Q: What does r2SCAN+rVV10 give for cubic Cr$_4$GaCuTe$_8$ [F$\bar{4}$3m]?
A: The Cu 3d partial density of states at the Fermi level per eV per Cu atom is 0.053, the Ga 4s partial density of states at the Fermi level per eV per Ga atom is 0.044, the Ga 4p partial density of states at the Fermi level per eV per Ga atom is 0.021, the Cr 3d partial density of states at the Fermi level per eV per Cr atom is 0.037, the Te 5s partial density of states at the Fermi level per eV per Te atom is 0.002 and the Te 5p partial density of states at the Fermi level per eV per Te atom is 0.10.

Q: What does r²SCAN give for Ca4Rh2Zn3 [C2/m]?
A: The Ca 3d partial density of states at the Fermi level per eV per Ca atom is 0.42, the Rh 4d partial density of states at the Fermi level per eV per Rh atom is 0.33 and the Zn 3d partial density of states at the Fermi level per eV per Zn atom is 0.010.

Q: What does r²SCAN give for Hf3N2 [R-3c]?
A: The Hf 5d partial density of states at the Fermi level per eV per Hf atom is 0.40 and the N 2p partial density of states at the Fermi level per eV per N atom is 0.084.

Task: estimate the r²SCAN result for tetragonal Ir$_3$Co$_4$ [I4/mmm].
Answer: Co 3d partial density of states at the Fermi level per eV per Co atom 0.96 and Ir 5d partial density of states at the Fermi level per eV per Ir atom 0.81

Q: What does r²SCAN give for orthorhombic In$_3$Sr [Cmcm]?
A: The Sr 4d partial density of states at the Fermi level per eV per Sr atom is 0.35, the In 5s partial density of states at the Fermi level per eV per In atom is 0.073 and the In 5p partial density of states at the Fermi level per eV per In atom is 0.24.

Task: estimate the r²SCAN result for monoclinic Sn$_3$NiLa$_3$ [C2/m].
Answer: La 5d partial density of states at the Fermi level per eV per La atom 0.87, La 4f partial density of states at the Fermi level per eV per La atom 0.062, Ni 3d partial density of states at the Fermi level per eV per Ni atom 0.48, Sn 5s partial density of states at the Fermi level per eV per Sn atom 0.018 and Sn 5p partial density of states at the Fermi level per eV per Sn atom 0.28

Q: What does r²SCAN give for hexagonal Ni$_{12}$Dy$_2$P$_7$ [P$\bar{6}$]?
A: The Dy 5d partial density of states at the Fermi level per eV per Dy atom is 0.40, the Ni 3d partial density of states at the Fermi level per eV per Ni atom is 0.54 and the P 3p partial density of states at the Fermi level per eV per P atom is 0.28.

Q: What does r²SCAN give for orthorhombic Sn$_4$PdSr [Cmcm]?
A: The Sr 4d partial density of states at the Fermi level per eV per Sr atom is 0.29, the Pd 4d partial density of states at the Fermi level per eV per Pd atom is 0.23, the Sn 5s partial density of states at the Fermi level per eV per Sn atom is 0.095 and the Sn 5p partial density of states at the Fermi level per eV per Sn atom is 0.43.